Within r2SCAN meta-GGA, an aluminum atom occupying an indium lattice site in Sr8MgIn2 (space group Immm) (sublattice concentration 1/6) is found to have an energy of substitution of 0.95 eV.
A phosphorus atom occupying an oxygen lattice site (site 4 of 11) in Bi4Ta2O11 (space group P-1) (sublattice concentration 1/22) was studied in r2SCAN meta-GGA, where its energy of substitution equals 5.60 eV.
Within r2SCAN meta-GGA, an iron atom occupying a manganese lattice site in Na2MnSnO4 (space group P2/m) (sublattice concentration 1/4) is found to have an energy of substitution of 1.26 eV.
A gallium atom occupying a germanium lattice site (next to 4 Ni, 1 Pd and 4 Pt) in PdPtNi2Ge2 (space group P4mm) (sublattice concentration 1/8) was studied in DFT (PBEsol), where its energy of substitution equals -0.25 eV.
Within PET-MAD-S 1.6 (machine-learned potential), substitutional carbon in alpha-Sn (space group Fd-3m) (sublattice concentration 1/32) is found to have an energy of substitution of 3.03 eV.
A hafnium atom occupying a molybdenum lattice site (site 4 of 5) in TiMo11 (space group C2/m) (sublattice concentration 1/33) was studied in r2SCAN meta-GGA, where its energy of substitution equals 0.12 eV.
A lithium atom occupying a sodium lattice site in CsRbNa2S2 (space group P4mm) (sublattice concentration 1/8) was studied in DFT-LDA (remark: doubtful: it includes the strain energy of another functional's geometry), where its energy of substitution equals -0.25 eV.
A tantalum atom occupying a tin lattice site in a sheet of SnTeS4 (sublattice concentration 1/12) was studied in DFT (PBEsol) (remark: doubtful), where its energy of substitution equals -1.86 eV.
Within r2SCAN+D3(BJ)-ATM, P substituting for S (site 2 of 5) in Sn2Pt2S5Se3 (space group Pm) (1 in 10) is found to have an energy of substitution of 1.73 eV.
A tungsten atom occupying a hafnium lattice site in Hf2InN (space group P63/mmc) (sublattice concentration 1/16) was studied in HSE06 hybrid DFT, where its energy of substitution equals 2.92 eV.
A zinc atom occupying a cadmium lattice site in CuCd2GaTe4 (space group I-42m) (sublattice concentration 1/8) was studied in PET-MAD-S 1.6 (machine-learned potential), where its energy of substitution equals -0.04 eV.
Within DFT (PBEsol), a carbon atom occupying a nitrogen lattice site in ZnHfN2 (space group I-42d) (sublattice concentration 1/16) is found to have an energy of substitution of 4.11 eV.
Cd substituting for Mg in Mg2In9Bi (space group P4/mmm) (1 in 4) was studied in mBEEF (remark: doubtful: it includes the strain energy of another functional's geometry), where its energy of substitution equals 0.45 eV.
Within DFT (PBEsol), a manganese atom occupying a zinc lattice site (site 4 of 5) in CdZn5O6 (space group Pm) (sublattice concentration 1/10) is found to have an energy of substitution of 0.42 eV.
Within vdW-DF-cx, a lead atom occupying a silver lattice site in HfZrAg (space group P4/nmm) (sublattice concentration 1/8) (remark: doubtful: it includes the strain energy of another functional's geometry) is found to have an energy of substitution of 0.04 eV.
Within r2SCAN meta-GGA, a selenium atom occupying a bromine lattice site in KIBr2 (space group R-3m) (sublattice concentration 1/14) is found to have an energy of substitution of 1.81 eV.
Al substituting for Ge in Sc4Ge2O (space group I4/mmm) (1 in 10) was studied in r2SCAN meta-GGA, where its energy of substitution equals 1.38 eV.
A tellurium atom occupying a sulfur lattice site (5-fold site) in Na2GeS3 (space group P21/c) (sublattice concentration 1/12) was studied in r2SCAN meta-GGA, where its energy of substitution equals 0.90 eV.
An yttrium atom occupying a uranium lattice site in USi3 (space group Pm-3m) (sublattice concentration 1/8) was studied in DFT (PBEsol), where its energy of substitution equals 0.44 eV.
A silicon atom occupying a carbon lattice site in SnC2O4 (space group C2/c) (sublattice concentration 1/12) was studied in N12 (remark: doubtful: it includes the strain energy of another functional's geometry), where its energy of substitution equals -1.34 eV.
A hafnium atom occupying a scandium lattice site in Sc2ZnAl3 (space group R-3m) (sublattice concentration 1/8) was studied in r2SCAN meta-GGA, where its energy of substitution equals 0.21 eV.
I substituting for Se (site 1 of 2) in ScSe (space group P63/mmc) (1 in 16) was studied in r2SCAN+SOC (remark: doubtful: it includes the strain energy of another functional's geometry), where its energy of substitution equals 2.88 eV.
A germanium atom occupying an aluminum lattice site (site 2 of 2) in ordered Sc3In0.25Al0.75 (space group P4/mmm) (sublattice concentration 1/6) was studied in PET-OMat-S (machine-learned potential), where its energy of substitution equals -0.62 eV.
A zinc atom occupying a nickel lattice site in cubic perovskite SrNiO3 (sublattice concentration 1/8) was studied in AM05 (remark: doubtful: it includes the strain energy of another functional's geometry), where its energy of substitution equals -0.39 eV.
Within TM, a hafnium atom occupying a calcium lattice site (site 1 of 3) in Ca6Si2O (space group P21/c) (sublattice concentration 1/24) (remark: doubtful: it includes the strain energy of another functional's geometry) is found to have an energy of substitution of 1.81 eV.
Within r2SCAN meta-GGA, a germanium atom occupying a titanium lattice site in Ti2C (space group Fd-3m) (sublattice concentration 1/32) is found to have an energy of substitution of 2.90 eV.
An antimony atom occupying a tellurium lattice site (site 2 of 2) in NbWSe3Te (space group P3m1) (sublattice concentration 1/6) was studied in r2SCAN+rVV10, where its energy of substitution equals 1.32 eV.
Within r2SCAN+D3(BJ), a chlorine atom occupying a sulfur lattice site in TiS (space group P-6m2) (sublattice concentration 1/27) is found to have an energy of substitution of 1.43 eV.
Within SCAN, a hafnium atom occupying a zirconium lattice site in ZrNbW4 (space group F-43m) (sublattice concentration 1/4) (remark: doubtful: it includes the strain energy of another functional's geometry) is found to have an energy of substitution of -0.07 eV.
Within r2SCAN meta-GGA, an antimony atom occupying a silicon lattice site (next to 6 Ni and 2 Si) in PtNi3Si4 (space group P21/m) (sublattice concentration 1/16) is found to have an energy of substitution of 1.36 eV.
A lanthanum atom occupying an yttrium lattice site in YCu2BiO2Se2 (space group P4mm) (sublattice concentration 1/4) was studied in MS0 (remark: doubtful: it includes the strain energy of another functional's geometry), where its energy of substitution equals -0.04 eV.
A tungsten atom occupying a scandium lattice site in ScZrTe (space group P4/nmm) (sublattice concentration 1/8) was studied in DFT-LDA (remark: doubtful: it includes the strain energy of another functional's geometry), where its energy of substitution equals 3.80 eV.